Calculated properties

DFT (r2SCAN) predicts that Zr2Fe3Ga (P6_3/mmc) has a largest atomic moment of 2.45 μB, a magnetisation of 0.00 T, a size of the spin polarisation at Fermi level of 0.00 % and a lead of parallel spins over the best other order of -22 meV per magnetic atom. r2SCAN+rVV10 with HSE06 band edges gives trigonal CaCd2P2(0001) with a cubic BaMoO3(111) overlayer (remark: this method failed a lab check: a barrier's change between two metals on one substrate) an electron barrier of 0.515 eV and a hole barrier of 1.10 eV. r2SCAN with hybrid band edges predicts that amorphous Al0.5Sc0.5O1.29N0.14 on 4H-SiC (remark: a learned potential made the glass; this method failed a lab check: barrier for electrons) has an electron barrier of 1.04 eV. r2SCAN+rVV10 gives cubic RuAl(110)/cubic InP(110) a shortest distance across of 2.26 Å and an interface dipole of 0.391 eV.